r2SCAN+U predicts that Ni3PtO8 in P4332, #212 has a density of 6.34 g/cm³ and an energy above competing phases of 119 meV/atom.
r2SCAN+rVV10 predicts that Nb2CBi2 in R-3m, #166 has a density of 9.81 g/cm³, an energy above competing phases of 29 meV/atom, a cohesive energy of 5.58 eV/atom and a states at Fermi level of 0.47 per eV per atom.
r2SCAN gives 1T-TaSe2 a density of 8.07 g/cm³, an energy above competing phases of 34 meV/atom, a cohesive energy of 5.25 eV/atom and a states at Fermi level of 0.56 per eV per atom. Experimentally, it has a density of 8.569 g/cm³ (1T).
r2SCAN predicts that Cd4SeS3 in I4/mmm, #139 has a density of 6.19 g/cm³, an energy above competing phases of 95 meV/atom and a cohesive energy of 2.66 eV/atom.
r2SCAN predicts that ZnBe2S3 in Cc, #9 has a density of 3.11 g/cm³, an energy above competing phases of 15 meV/atom and a cohesive energy of 4.12 eV/atom.
r2SCAN+rVV10 predicts that chalcopyrite AgAlSe2 has a density of 5.01 g/cm³ and a cohesive energy of 3.79 eV/atom. Measurements on it find a density of 5.07 g/cm³ (chalcopyrite, X-ray).
r2SCAN gives LuNi in Cmcm a density of 10.48 g/cm³, an energy above competing phases of -45 meV/atom, a cohesive energy of 4.91 eV/atom and a states at Fermi level of 0.63 per eV per atom.
r2SCAN+rVV10 predicts that CaInSn2N2 in P-3m1, #164 has a density of 6.30 g/cm³, an energy above competing phases of 131 meV/atom, a cohesive energy of 3.93 eV/atom and a states at Fermi level of 0.12 per eV per atom.